DFT results

We ran RPBE on sigma-9 (114)[1-10] symmetric tilt grain boundary in bcc W containing Ni (1 solute atom per 0.85 nm²) (remark: only its sign in r2SCAN was checked against measurements) and found that its solute-induced change in the work of separation per solute atom in the Rice-Wang model, solute staying where cleavage leaves it (negative = embrittling) is -0.56 eV. We ran a collision-limit estimate on CCSD(T)//PBE0-D3(BJ) on the gas-phase reaction InBr3 → InBr2 + Br (remark: not checked against measurements) and found that its common logarithm of an upper bound on the high-pressure-limit rate constant in s⁻¹ at 200 °C is -16.5, its common logarithm of an upper bound on the high-pressure-limit rate constant in s⁻¹ at 300 °C is -10.6 and its common logarithm of an upper bound on the high-pressure-limit rate constant in s⁻¹ at 400 °C is -6.4. We ran ωB97M-V//ωB97X-D3(BJ) on the gas-phase ligand exchange Co(acac)2 + BH3 → CoH(acac) + BH2OC(CH3)(CHC(CH3)(O)) (acac: acetylacetonate) (remark: not checked against measurements) and found that its transition-state enthalpy at 298 K (relative to the separated reactants, quartet path, step 1 of 2) is -80.2 kJ/mol. We ran r²SCAN+rVV10 on Si-doped o-HfO2 (Pca2₁) at 12.5% of the cation sites, with the dopants layered in successive adjacent cation planes perpendicular to a (relaxed lattice, Hf28Si4O64 simulation cell) and found that its mean static dielectric constant at fixed strain is 21.8, its ε11^S (static, a = long axis) is 18.1, its static dielectric constant along b at fixed strain is 22.8 and its ε33^S (static, polar axis c) is 24.4. When an interstitial O2 molecule in amorphous InGaZnO4 of low density (5.53 g/cm³) (charge -2, as a peroxide ion, with O bonded to Zn at 2.04 Å, In at 2.35 Å, and O bonded to Ga at 1.88 Å, In at 2.26 Å) is calculated with r2SCAN (remark: a learned potential made the glass), the d(O–O) is 1.496 angstrom, the wavenumber of the highest harmonic normal mode of the defect in a frozen host is 835 cm⁻¹ and the ⟨q_Bader⟩ of those O atoms is -0.72 e. When the band of the Ge-H stretch of GeH2 bonded to two Si (the higher in wavenumber of 2 such; one mode per cell) at the reacting site before the step Cl* + H* → HCl(g) (with one atom from each of two neighbouring top atoms that aren't dimerised (GeH-Cl and GeH-H); each site atom also has an outer H) on otherwise H-covered Si(001)-2×1 (2.4 nm² cell) is calculated with PBEsol (remark: not checked against measurements), the IR intensity per cell with the field normal to the surface is 1.0 km/mol. When CH3NCH adsorbed on the silicon-terminated (021) face of the C49 polymorph of TiSi2 (a axis shortest, b axis longest) is calculated with RPBE//rev-vdW-DF2 (remark: the same calculation in rev-vdW-DF2 missed its lab check), the formation energy taking CH4(g), NH3(g) and H2(g) as reference states is 2.71 eV. When an In atom (bonded to 6 O at 2.12 to 2.29 Å) in In-Ga-Zn oxide (amorphous, 5:1:6 metal atomic ratio) (pristine structure from quench run 4) is calculated with LAK on r²SCAN geometries (remark: such values missed their lab check, which had only other elements; a learned potential made the glass; the sign means little, as η is near 1), the ¹¹⁵In nuclear quadrupole coupling constant (C_Q) is 101 MHz. We ran a collision-limit estimate on CCSD(T)//PBE0-D3(BJ) on the gas-phase reaction Ge(OEt)4 → Ge(OEt)3 + OEt (remark: not checked against measurements) and found that its common logarithm of an upper bound on the high-pressure-limit rate constant in s⁻¹ at 200 °C is -22.9, its common logarithm of an upper bound on the high-pressure-limit rate constant in s⁻¹ at 300 °C is -15.1 and its common logarithm of an upper bound on the high-pressure-limit rate constant in s⁻¹ at 400 °C is -9.7. When tetragonal-phase (P4mm) BaTiO3(001) with SrO-terminated SrRuO3(001) top and bottom contacts shorted together (TiO2-terminated film of 17 cation planes under -3% biaxial strain, cubic perovskite SrRuO3 electrodes coherently strained to the film, sharp interfaces, monodomain) is calculated with r²SCAN+rVV10 (remark: not checked against measurements), the out-of-plane strain at the film center relative to bulk with the same in-plane lattice parameters is -1.4 % and the bulk-averaged out-of-plane polar cation–anion offset Δz_bulk is 0.24 angstrom. When aqueous-phase [Al(C6H4O2)(H2O)4]+ (octahedral, singlet, ligand bound by 2 phenolic O; ligand, in any protonation state: catecholate) is calculated with B3LYP-D4/C-PCM with no outer waters, the largest harmonic vibrational wave number ν̃ is 3810 cm⁻¹. We ran PBE0-D3(BJ)//ωB97X-D3(BJ) on the gas-phase ion-pair formation e⁻ + GeCl2(NMe2) → GeCl2⁻ + NMe2⁺ + e⁻ (remark: not checked against measurements; a ground state's spin is unsure; the ion is taken intact, though it has a lower isomer) and found that its thermochemical threshold at 0 K is 8.46 eV.